Task: estimate the GGA-PBEsol result for a Li_Ga center in Ca2Cu3Ga2 (No. 12) (1/8 substitution).
Answer: electronic DOS in a window of about ±0.4 eV centered on the Fermi energy 0.484 states/eV per atom

Q: What does r²SCAN+SOC give for ordered LaPd2Zn1.5Hg0.5 (No. 21)?
A: The electronic DOS in a window of about ±0.4 eV centered on the Fermi energy is 0.471 states/eV per atom.

Q: What does GGA-PBEsol give for Mg5Zr4 (No. 139)?
A: The electronic DOS in a window of about ±0.4 eV centered on the Fermi energy is 0.833 states/eV per atom, the shear modulus (VRH average) is 31.43 GPa, the modulus of elasticity (Hill average) is 80.14 GPa, the second-order elastic constant C11 is 98.13 GPa, the second-order elastic constant C12 is 24.82 GPa and the second-order elastic constant C13 is 52.94 GPa.

Task: estimate the DFT-LDA result for a neutral Rh vacancy (5-fold site) in Rh4NiSi2 (R-3m) (28-atom cell).
Answer: electronic DOS in a window of about ±0.4 eV centered on the Fermi energy 0.824 states/eV per atom

Q: What does r²SCAN give for Br substituting for Te (site 2 of 2) in Pd13Te3 (Fd-3m) (1 in 6)?
A: The electronic DOS in a window of about ±0.4 eV centered on the Fermi energy is 0.591 states/eV per atom.

Task: estimate the r²SCAN result for a V_Ni^{0} center in Ni2Cu7 (No. 162) (27-atom simulation cell).
Answer: electronic DOS in a window of about ±0.4 eV centered on the Fermi energy 0.517 states/eV per atom

Task: estimate the mBEEF result for Ca5Mg4Y (No. 123).
Answer: electronic DOS in a window of about ±0.4 eV centered on the Fermi energy 0.983 states/eV per atom

Task: estimate the GGA-PBEsol result for CaPdPtGe2 (No. 119).
Answer: electronic DOS in a window of about ±0.4 eV centered on the Fermi energy 0.507 states/eV per atom

Q: What does HSE give for a Sb_As center (site 2 of 2) in ordered La4As2.5P0.5 (No. 82) (doped with 20% antimony)?
A: The electronic DOS in a window of about ±0.4 eV centered on the Fermi energy is 0.666 states/eV per atom.

Q: What does optB88-vdW give for Y2Nb16C9 (No. 160) (far configuration)?
A: The electronic DOS in a window of about ±0.4 eV centered on the Fermi energy is 0.638 states/eV per atom.

Task: estimate the r²SCAN result for Bi substituting for Al (site 1 of 7) in MoAl4 (Cm) (2.08% Bi).
Answer: electronic DOS in a window of about ±0.4 eV centered on the Fermi energy 0.269 states/eV per atom

Task: estimate the vdW-DF2 result for Sr6Ga5N (No. 167).
Answer: electronic DOS in a window of about ±0.4 eV centered on the Fermi energy 0.434 states/eV per atom